Q: What does r²SCAN give for Ir self-diffusion along the coincidence interface of Ir(111) with bcc Ta(110) (matched at 6:5 surface cells, rotated by 19.5°, Ta strained by 0.8% and -1.3%) (remark: this method missed its lab check; an idealized interface; metastable, as the host can rebuild around the defect; the defect probably lies lower away from the interface; may depend on the cell's width)?
A: The Ir self-interstitial Em ∥ [-101] is 4.20 eV and the Ir self-interstitial Em ∥ [1-21] is 4.20 eV.